First-principles data

## InPd3Mg2 (space group P-3m1, #164)
r2SCAN results
colour parameter L*: 81
a* value: 4
CIE 1976 b* coordinate: 20
CIE 1976 a,b chroma: 20

## CsCl-type RuPu (space group Pm-3m, #221)
r2SCAN results
colour parameter L*: 79
a* value: 3
CIE 1976 b* coordinate: 0.00
CIE 1976 a,b chroma: 3

## Er5NiPb3 (space group P63/mcm)
r2SCAN results
colour parameter L*: 74
a* value: 5
CIE 1976 b* coordinate: -4
CIE 1976 a,b chroma: 6

## IrFe3Zr2 (space group R-3m, #166)
r2SCAN results
colour parameter L*: 80
a* value: 2
CIE 1976 b* coordinate: 4
CIE 1976 a,b chroma: 4